Calculated properties

Formula & Space group & Case & Method & Remark & Result & experiment \\
\hline
Sc3Rh2 & - & film, in (0001) orientation,, t ≈ 11 Å, outermost Sc atoms replaced with Zr & MS1 & - & density of states N(E) averaged over approximately EF ± 0.2 eV 0.715 states/eV per atom & - \\
Ge2Si (101) surface & I4_1/amd & H-capped slab of thickness 7.7 Å & AM05 & - & theoretical lowest direct bandgap 1.438 eV & - \\
Ba3NiSb2O9 & P-3m1 & neutral Sb vacancy, 30-atom cell, from the pure elements & r2SCAN+rVV10 & doubtful: it includes the strain energy of another functional's geometry & E_f 9.3 eV & - \\
Mn3N2 & - & (101) film, about 11 Å thick, with Co for the outermost Mn & vdW-DF-C09 & - & density of states N(E) averaged over approximately EF ± 0.2 eV 0.921 states/eV per atom; spin polarization ratio near the Fermi energy 17.11 %; largest on-site spin moment 2.266 Bohr magnetons & - \\
V7Ni & I4/mmm & Co_Ni, 1 of 4 replaced & MACE-MPA-0 (machine-learned potential) & - & ΔE_sub -0.2 eV & - \\
GaAlAsSb (100) surface & Pmm2 & t_film = 6.3 Å & WC & doubtful: it includes the strain energy of another functional's geometry & surface energy per unit area 0.7 J/m2 & - \\
Ba4Sr8MgIn3 & I4mm & - & DFT (LDA) & doubtful: it includes the strain energy of another functional's geometry & energy relative to the composition-weighted average of BaSr2Mg and BaSr2In in their P4mm forms -6.774 meV per atom & - \\
In2AlN3 (100) surface & I-4m2 & t_film = 6.7 Å & HSE12 & - & theoretical VBM–CBM gap 1.9 eV & - \\
Mg3Au2In & Pmc2_1 & Pb_In, 1 of 4 replaced & r2SCAN+SOC & doubtful: it includes the strain energy of another functional's geometry & ΔE_sub 0.5 eV & - \\
CsMgI3 & P6_3/mmc & Te_I, 1 of 18 replaced & hybrid DFT (HSE06) & - & theoretical widest band gap in the vicinity of the Fermi level 2.402 eV; theoretical energy gap between occupied and unoccupied states 1.427 eV; total spin magnetic moment of the cell 1 Bohr magnetons; largest on-site spin moment 0.564 Bohr magnetons & undoped CsMgI3 (CsNiCl3 type, P63/mmc): band gap = 4.8 eV (approximate value) \\
Mn2FeAl & F-43m & neutral Al-on-Mn antisite (next to 4 Fe and 4 Mn), 32-atom cell, from the pure elements & MACE-MPA-0 (machine-learned potential) & - & E_f -0.4 eV & - \\
CrIr (11-20) surface & P-6m2 & t_film = 4.0 Å & r2SCAN+SOC & - & work function Φ 4.1 eV & - \\
Ga4BAs4Sb & R3m & Sb_As^{×} (site 3 of 4), 40 atoms per supercell & r2SCAN+D3(BJ) & - & theoretical energy gap between occupied and unoccupied states 0.000 eV & - \\
CaTi2Ir2 & I4/mmm & Ir_i^{×}, relative to the pure elements, supercell of 25 atoms & DFT (PBEsol) & - & E_f 1.0 eV & - \\
MoO2Cl2 & - & N substituting for O (site 2 of 2) in a sheet, 1 in 8 & DFT (r2SCAN) & - & theoretical widest band gap in the vicinity of the Fermi level 1.853 eV; theoretical energy gap between occupied and unoccupied states 0.523 eV & - \\
CdAl4As4S & R3m & Zn_Al (site 3 of 4), 1 of 16 replaced & DFT (r2SCAN) & - & ΔE_sub 1.5 eV & - \\